Ta2Zr2MoP5 (space group P-6m2)
functional: SCAN
density of states within about 0.2 eV of the Fermi energy: 0.588 states/eV per atom

TiPtGa (space group P63/mmc)
functional: r²SCAN+SOC
ΔHf: -0.88 eV atom⁻¹

TiAu3 (space group P4/mmm)
functional: vdW-DF3-opt2
density of states within about 0.2 eV of the Fermi energy: 0.726 states/eV per atom
average band velocity magnitude at EF: 4.769 10⁵ m/s

Mg3ZnGe2O8 (space group R-3m)
functional: PET-OMAD-S (machine-learned potential)
stiffness matrix element C44: 88.19 GPa
Poisson's ratio (Hill): 0.271
longitudinal sound speed in the polycrystalline material: 7.824 km/s
transverse sound velocity vt of the polycrystalline aggregate: 4.384 km/s
θD from elastic constants: 670.8 K

Ba4AuGa (space group P4/mmm)
functional: PBEsol
ΔHf: -0.37 eV atom⁻¹

RbCoSe2 (space group I-4m2)
functional: HISS
lowest ω_opt(Γ) (< 0 if imaginary): -39.15 1/cm

Mo2Ru4CuAl (space group R-3m)
functional: r²SCAN+SOC
average volume per atom: 13.9 Å³/atom

TiCu2 (space group Cmcm)
functional: LDA
average volume per atom: 12.4 Å³/atom

Rb4HICl2 (space group Cmmm)
functional: MACE-MPA-0 (machine-learned potential)
polycrystalline shear modulus in the Voigt-Reuss-Hill approximation: 7.37 GPa
modulus of elasticity (Hill average): 18.91 GPa
highest zone-center phonon frequency of the computed cell: 536.3 1/cm
Poisson's ratio (Hill): 0.283
longitudinal sound speed in the polycrystalline material: 2.845 km/s
transverse sound velocity vt of the polycrystalline aggregate: 1.565 km/s

GaInAsSb (space group P3m1), under biaxial strain of -0.75% in the (11-20) plane
functional: r2SCAN
remark: without LO-TO splitting
ω_max(Γ): 257 1/cm

PbGe3 (space group I-42d)
functional: PET-OMAD-S (machine-learned potential)
remark: without LO-TO splitting
ω_max(Γ): 256 1/cm

Sr2CaInN (space group P4/mmm)
functional: PBEsol
K0: 44 GPa